First-principles data

| Crystal | Space group | Theory | Remark | ΔE$_f$ [eV atom⁻¹] |
|---|---|---|---|---|
| ordered Sc$_{0.8}$Ga$_{0.2}$N | Immm | PET-OMAD-S (machine-learned potential) | - | -1.68 |
| CaSiAs$_2$ | I$\bar{4}$2d | DFT-LDA | - | -0.58 |
| ordered HfCl$_2$I$_{1.5}$Br$_{0.5}$ | P1 | PET-OMat-S+D3(BJ) (machine-learned potential) | - | -1.74 |
| Cu$_3$Sc$_3$SiSe$_8$ | P$\bar{4}$ | r²SCAN | - | -1.01 |
| Ru$_3$Pt | Pm$\bar{3}$m | HSE | - | 0.08 |
| KLiAgVTe$_4$ | I$\bar{4}$ | HSE | - | -0.54 |
| NaLiS | F$\bar{4}$3m | RPA@r²SCAN | - | -1.41 |
| ordered Hg$_{0.75}$Zn$_{0.25}$S$_{0.5}$Se$_{0.5}$ | Cmm2 | GGA-PBEsol | - | -0.32 |
| CsLi2Cl2I | P21/m | DFT-LDA | doubtful: it includes the strain energy of another functional's geometry | -1.87 |
| ordered GeS$_{0.4}$Se$_{0.4}$Te$_{0.2}$ | R3m | PET-MAD-S 1.6 (machine-learned potential) | - | -0.13 |
| VNbMoP$_3$ | R3 | HSE | - | -0.93 |
| TiCu$_3$Ga$_4$ | P4/mmm | SevenNet-l3i5 (machine-learned potential) | - | -0.16 |